Computed values

K3 Po3 Si1 in #12 was studied in r2SCAN+rVV10, where its distance to the convex hull equals 0.0 meV atom⁻¹, its atomisation energy per atom equals 2.91 eV atom⁻¹, its density equals 4.72 g/cm^3 and its ΔHf (incl. SOC) equals -0.709 eV atom⁻¹.
Fe2 Ge2 Pr1 in #139 was studied in r2SCAN, where its praseodymium 5d density of states at the Fermi energy per eV per praseodymium atom equals 0.39, its iron 3d density of states at the Fermi energy per eV per iron atom equals 0.72, its germanium 4s density of states at the Fermi energy per eV per germanium atom equals 0.016 and its germanium 4p density of states at the Fermi energy per eV per germanium atom equals 0.16.
O3 Pd1 Sr1 in #63 was studied in r2SCAN, where its pressure coefficient of the band gap dE_g/dP equals 9.4 meV/GPa, its theoretical derivative of the band gap with respect to ln V equals -1.43 eV, its theoretical hydrostatic deformation potential of the lowest direct gap (dE/d ln V) equals -1.53 eV and its bulk modulus under hydrostatic loading equals 151 GPa.
Cs2 P2 Pt1 in #63 was studied in r2SCAN+SOC, where its r2SCAN+SOC band gap equals 0.85 eV.
Cl6 Cr1 Rb1 Zn1 in #149 was studied in HSE06, where its theoretical bandgap equals 4.16 eV.
Bi1 F12 Na6 in #2 was studied in r2SCAN, where its 6s-projected electron count per Bi site in the occupied bands equals 0.9, its bismuth 6s band centre (filled states only, valence band top at zero) equals -9.81 eV, its 6p-projected electron count per Bi site in the occupied bands equals 0.8, its bismuth 6p band centre (filled states only, valence band top at zero) equals -5.36 eV, its 2p-projected electron count per F site in the occupied bands equals 5.6 and its fluorine 2p band centre (filled states only, valence band top at zero) equals -2.20 eV.
Li1 Nb1 O24 P6 Ti3 in #146 was studied in r2SCAN, where its theoretical smallest direct gap equals 3.27 eV.
O8 V3 Zn1 in #8 was studied in r2SCAN+U, where its density equals 4.19 g/cm^3.